Calculated properties

Within HSE12s, HfIr2Ga [I4/mmm] is found to have a calculated band gap of 0.00 eV.

Within HSE06, VRh [Pm-3m] is found to have a calculated band gap of 0.00 eV.

Ti3Ru [Immm] was studied in HSEsol, where its calculated band gap equals 0.00 eV.

Cd4SnSb [P4/mmm] (lattice parameters set to Mg4SnSb values) was studied in HISS+SOC, where its calculated band gap equals 0.00 eV.

Within WC, YZnNiSn2 [I-4m2] (lattice parameters set to YZnNiGe2 values) is found to have a calculated band gap of 0.00 eV.

Within HISS, L12 TiPd3 is found to have a calculated band gap of 0.00 eV.

Ba2ZrPdO6 [Fm-3m] was studied in PBEsol+DMFT, where its calculated band gap equals 2.41 eV.

In the lab, ZrGe (Pnma) at ambient pressure shows a band gap of 0 eV (metallic, no gap). Within HSE06, ZrGe [Cm] (at 3 GPa) is found to have a calculated band gap of 0.00 eV.